DFT results

model SiOCH surface (methylated a-SiO₂, 2.8 Si-CH₃ and 1.4 OH per nm²) bearing O-WF₅* formed from O-H* and WF₆ with release of HF, H2 adsorbed, 1.45 nm² slab cell, gas phase at 10 Pa by transition-state theory on ωB97M-V//r2SCAN+rVV10 (remark: not checked against measurements; one patch of a glass that a learned potential made; the slab may have a lower form) → base-10 logarithm of the equilibrium fractional coverage of the intact adsorbate at 250 °C, without reactions -7.1
a-Si₃N₄ slab terminated by NH₂ (4.3 nm⁻²) and NH (4.3 nm⁻²), tetrakis(dimethylamido)hafnium adsorbed on a full inhibitor layer of hexafluoroacetylacetone (enol) (bound by Hhfac + NH2* → C5HO2F6* + NH3; 1.7 per nm²), 1.16 nm² slab cell, gas phase at 10 Pa by transition-state theory on HSE06-D3(BJ)//r2SCAN+rVV10 (remark: not checked against measurements; one patch of a glass that a learned potential made; the slab has a lower form; with estimated vibrations) → base-10 logarithm of the equilibrium fractional coverage of the intact adsorbate at 250 °C, without reactions -10.4